Computed values

one-shot HSE06 on r2SCAN+rVV10 orbitals and geometries run on a free-standing (111) film of 5 cation layers cut from cubic P-43m ZrO2, with 4 H2O taken up on each face per 45 Å² cell (remark: the same calculation in r2SCAN+rVV10 missed its lab check; the film left that phase as it relaxed, and what it became depends on the search; the bare film was held to its symmetry) finished: ΔE per adsorbed H2O with respect to the clean film (negative when adsorption is favored) = -0.976 eV